DFT results

interstitial B in the subsurface of Co/Si-terminated CoSi(100), 1.3 B atoms/nm², most stable site 2.15 to 4.3 Å deep by BEEF-vdW on rescaled rev-vdW-DF2 geometries (remark: the same calculation in rev-vdW-DF2 missed its lab check on pure metals; metastable, as a structure with a displaced host atom lies lower; reference state: run without spin, though it may be magnetic) -> E − E(B on surface) 1.02 eV